Calculated properties

crystal, case, method, remark, ground-state Bader charge of Ga [e], "Bader charge on Ga in the core-hole state, including the charge of the hole [e]"
clean β-Ga2O3(010) slab, "surface Ga atom (bonded to 3 O, and to Mo of the adsorbate; level with the adsorbate-free surface's top heavy atom) beside intact adsorbed Mo(CO)6, adsorbate coverage of 0.73 per nm²", r2SCAN on r2SCAN+rVV10 geometries, "the surface is metastable, as it has a lower form", 1.63, 1.80